Simulation summary

## H3O⁺-assisted hydrolysis of YCl2(H2O)–OY(OH)2(H2O) (a cluster mimicking Y2O3) at the Y–O bond in water, 3 extra explicit H2O, [etchant] = 1 M, hydrolysis pathway
PBE0-D3(BJ)/SMD//B3LYP-D4 results
remark: this method missed its lab check; the metal has fewer neighbors than in many solids, so may react far more easily than its film; the metal may hold too few waters; ωB97M-V's barriers on metals are below measured ones; forms with a further bridge, which can be much lower, were left out
Gibbs free energy barrier at 25 °C (largest rise from the reactants or any preceding minimum): 49.7 kJ/mol
log10 of the Eyring rate constant per bond (s⁻¹) at 25 °C and 1 M etchant: 4.1

## P + W system (two neutral atoms in free space), spin-polarized (unrestricted), lowest state found
scalar-relativistic r²SCAN results
expectation value of the total spin-squared operator S² at r = 2 Å: 3.88